compound & space group & theory & birefringence at 193 nm, if that lies below the direct gap, on HSE06's bands & refractive index at 193 nm, if that lies below the direct gap, on HSE06's bands \\
\hline
Rb$_{2}$LiScF$_{6}$ & Fm$\bar{3}$m & HSE06 with independent particles, at 193 nm & 0.000 & 1.56 \\
MgB$_{2}$O$_{4}$ & C2/c & HSE06 with independent particles, at 193 nm & 0.030 & 1.75 \\